| Compound | Space group | System | expt. | Theory | Remark | Result |
|---|---|---|---|---|---|---|
| AsB<sub>3</sub>PSb | Imm2 | 6 GPa | - | r²SCAN | - | cell parameter a 3.379 angstrom; b-axis lattice constant 3.383 angstrom; unit cell dimension c 14.46 angstrom; crystallographic density D<sub>x</sub> 5.223 g cm⁻³; mean NN distance 2.041 angstrom; shortest P–neighbor distance in the first coordination shell 1.988 angstrom |
| AgAs<sub>2</sub>Sc<sub>3</sub>Se<sub>2</sub> | P-4m2 | - | - | GGA-PBEsol | - | single-crystal elastic constant C13 53.54 GPa; single-crystal elastic constant C33 55.46 GPa; single-crystal elastic constant C44 7.72 GPa; isotropic Poisson ratio (VRH) 0.446; aggregate compressional wave velocity V<sub>P</sub> 3.915 km/s; shear sound speed (polycrystalline) 1.221 km/s |
| Al<sub>3</sub>B<sub>4</sub>N<sub>7</sub> | R3m | 5 GPa | - | GGA-PBEsol | - | lowest Γ-point phonon frequency excluding acoustic modes (imaginary reported as negative) 108.3 cm⁻¹; mean phonon thermal conductivity κ<sub>ph</sub> at a temperature of 300 K 71.10 W/(m·K); in-plane (⊥ c) lattice thermal conductivity at 300 K 78.82 W/(m·K); c-axis lattice thermal conductivity at 300 K 55.65 W/(m·K); mean κ<sub>lat</sub> of the monoisotopic crystal at T = 300 K 73.44 W/(m·K) |
| Bi<sub>2</sub>Cs<sub>2</sub>PbSr | P-4m2 | - | - | SevenNet-l3i5 (machine-learned potential) | doubtful: it relaxed to a cell whose proportions differ from the given one's by over 8%; without LO-TO splitting | highest-frequency Γ mode without LO–TO splitting 92 cm⁻¹ |
| Ba2SrNa | P4mm | on the lattice of Ba2SrCa | - | r²SCAN | - | mean NN distance 4.154 angstrom; ⟨d⟩ from the Na site to its 14 NNs 4.443 angstrom |
| CuGa<sub>2</sub>V | P4/mmm | - | - | HSE | - | average volume per atom 13.5 Å³/atom |
| Mg3GeSe4 | I-42m | on the lattice of Mg3SnSe4 | - | r²SCAN | - | calculated minimum direct energy gap 2.220 eV |
| Al<sub>3</sub>Hf<sub>2</sub>MnTi | P6mm | +2% [11-20] uniaxial strain | - | MACE-MPA-0 (machine-learned potential) | - | ΔE vs. the undeformed cell 3.190 meV atom⁻¹; uniaxial stress σ (positive in tension) 2.959 GPa |
| Ga<sub>3</sub>Ge<sub>2</sub>RuSc<sub>3</sub> | P-62m | - | - | r²SCAN | - | crystallographic density D<sub>x</sub> 6.276 g cm⁻³; mean NN distance 2.645 angstrom; cell parameter a 6.660 angstrom; unit cell dimension c 4.066 angstrom; ⟨d⟩ from the Ru site to its 9 NNs 2.639 angstrom |
| AlSbSiS | P3m1 | - | - | HSE06+D3(BJ) | - | ΔH<sub>f</sub> -0.38 eV atom⁻¹ |
| ScInN2 | I41/amd | at 10 GPa | - | r²SCAN | - | cell parameter a 4.532 angstrom; unit cell dimension c 9.008 angstrom; crystallographic density D<sub>x</sub> 6.742 g cm⁻³; mean NN distance 2.217 angstrom; shortest In–neighbor distance in the first coordination shell 2.267 angstrom; longest In–neighbour distance in the first coordination sphere 2.304 angstrom |
| indium antimonide (InSb) | - | +3.6% axial strain along [110] at fixed cross-section | unstrained InSb (ZnS type, F-43m): band gap 0.17 eV (298 K) | HISS+SOC | - | calculated minimum direct energy gap 0.203 eV; ΔE vs. the undeformed cell 13.40 meV atom⁻¹; uniaxial stress σ (positive in tension) 3.258 GPa |
| AgNi<sub>2</sub>Si | I4/mcm | - | - | optB86b-vdW | - | ΔH<sub>f</sub> -0.11 eV atom⁻¹ |
| VTiTaO6 | P42nm | - | - | HSE | - | net spin moment 0.22 Bohr magnetons per atom |
| Mn<sub>4</sub>RuTa | F-43m | - | - | rVV10 | - | average volume per atom 12.6 Å³/atom |
| LaRhSi<sub>2</sub> | R-3m | - | - | PET-OMAD-S (machine-learned potential) | - | single-crystal elastic constant C44 68.02 GPa; isotropic Poisson ratio (VRH) 0.315; aggregate compressional wave velocity V<sub>P</sub> 5.229 km/s; shear sound speed (polycrystalline) 2.717 km/s; θ<sub>D</sub>^el 341.1 K |